Within rev-vdW-DF2//r²SCAN+rVV10, MoCl5 adsorbed on a full inhibitor layer of (dimethylamino)trimethylsilane (bound by SiMe3(NMe2) + H* → SiC3H9* + C2H7N; 3.4 per nm²), less one molecule per cell, on amorphous TiO2 with 4.1 OH per nm² (1.46 nm² cell) (remark: not checked against measurements; one patch of a glass that a learned potential made) is found to have a molecular E_ads, negative for exothermic adsorption of -0.75 eV. Within PBE0-D3(BJ)//ωB97X-D3(BJ), the reaction WCl5(NH2)(g) + e⁻ → WCl5(g) + NH2⁻(g) (remark: not checked against measurements) is found to have an E_th (thermochemical, 0 K) of 1.71 eV. the gas-phase dissociation ZnH(SMe) → ZnH + SMe was studied in ωB97M-V//ωB97X-D3(BJ) (remark: not checked against measurements), where its bond dissociation energy D_0 equals 3.35 eV. the formation of MoO(NH)Cl* and HCl* from MoO(HCl)(NH)Cl* on the Mo/N-terminated (001) facet of β-phase Mo2N was studied in r²SCAN+rVV10//rev-vdW-DF2 (remark: the same calculation in rev-vdW-DF2 missed its lab check), where its forward barrier E_a,fwd, referenced to the adsorbed reactant equals 0.16 eV.